Simulation summary

When a pair made of a vacancy on the Ga sublattice and Ga-site B in zinc blende gallium arsenide (charge 0, spin 3/2, about Cs symmetry, nucleus: As with 1 B at 2.16 Å and 3 Ga at 2.49 Å, 3.47 Å from the atom with the most spin) is calculated with PBEsol on HSE06 geometries (remark: the ground state is unsure; not a gapped ground state in this method), the quadrupole coupling constant e²qQ/h of ⁷⁵As is 30.8 MHz and the N↑ − N↓ in the atom's Voronoi cell is 0.039 electrons.